Computed values

Q: What does r2SCAN give for NpAg2Tl2S4 [C2/m, #12]?
A: The volume is 24 Å³/atom.

Q: What does r2SCAN give for Rh2VNb5 [P-4m2, #115]?
A: The field gradient Vzz (V) is 1.32 ×10²¹ V/m², the field gradient's asymmetry (V) is 0.00, the quadrupole coupling size (V) is 1.66 MHz, the highest NQR line (V) is 0.357 MHz, the field gradient Vzz (Rh) is -1.24 ×10²¹ V/m² and the field gradient's asymmetry (Rh) is 0.39.

Q: What does r2SCAN give for gamma-SnF2 [P41212]?
A: The electron density of states mass is 1.4 m_e, the effective density of conduction states at 300 K is 4.2e+19 per cm³, the distance to the next conduction band is 0.00 eV, the hole mass is 1.5 m_e, the hole density of states mass is 1.5 m_e and the effective density of valence states at 300 K is 4.6e+19 per cm³.

Task: estimate the r2SCAN+U shifted to the HSE06 gap result for AlFeMn2O6 [P1, #1].
Answer: refractive index at long wavelengths 2.36, electronic permittivity 5.58, refractive index at 589 nm 2.69, birefringence at long wavelengths 0.217, birefringence at 589 nm 0.499 and onset of direct absorption at 1 per μm 1.81 eV